Computed values

Within DFT (PBEsol), rhombohedral LaNaSSe (space group R3m, no. 160) is found to have an elastic Debye temperature of 254.5 K. trigonal IrAgS$_{2}$ (space group P-3m1, no. 164) was studied in r2SCAN meta-GGA, where its mean electron mass equals 0.28 m_e. Within PET-OMat-S (machine-learned potential), tetragonal Pd$_{2}$PtMg (space group P4/mmm, no. 123) (-2% biaxial strain in the (001) plane) is found to have a lowest optical phonon at the zone centre (negative if imaginary) of 118.7 cm⁻¹. trigonal WMoSi$_{2}$C$_{4}$ (space group P3m1, no. 156) was studied in r2SCAN meta-GGA, where its lowest optical phonon at the zone centre (negative if imaginary) equals 78.39 cm⁻¹. trigonal Sc$_{3}$Sb$_{2}$S (space group P-3m1, no. 164) was studied in r2SCAN meta-GGA, where its energy of formation equals -1.4 eV/atom. PbMgSeTe (space group R3m) was studied in DFT (PBEsol), where its volume equals 27 Å³/atom. Within MACE-MPA-0 (machine-learned potential), cubic CuAuLaCa (space group F-43m, no. 216) is found to have a bulk modulus of 50 GPa. Within r2SCAN meta-GGA, tetragonal Ga$_{3}$CuSb$_{2}$Se$_{2}$ (space group P-4m2, no. 115) is found to have a calculated band gap of 0.0 eV.